Computed values

Within DFT (PBEsol), a film, in (100) orientation, of Mg2Ir3Zn6 (thickness ≈ 9 Å, indices referred to the ordered cell) is found to have a work function of 4.04 eV.

A neutral Cu-on-Pd antisite in ZrTiPd2Cu2Al2 (P-4m2) (32-atom cell, from the pure elements) was studied in optPBE-vdW (remark: doubtful: it includes the strain energy of another functional's geometry), where its formation energy equals 0.81 eV.